Crystal & System & Method & Remark & IR intensity per cell from the dynamic dipole normal to the surface [km/mol] \\
\hline
alpha-cristobalite SiO$_{2}$ (101) surface carrying 4.9 × 10¹⁴ single silanols/cm² & band of the rock of CH3 bonded to Si (mixed with the antisymmetric Si-C stretch of CH3 bonded to Si; the 2nd highest in wavenumber of 3 such; 2 modes per cell) at the reacting site before the step O-SiMe3* + [AlMe2(OiPr)]2 → O-Al2Me3(OiPr)2* + SiMe4 (earlier: SiMe3(NMe2) binds at O-H and loses NMe2 as HNMe2), 1.6 nm² per periodic cell & r2SCAN+rVV10 & not checked against measurements & 0.2 \\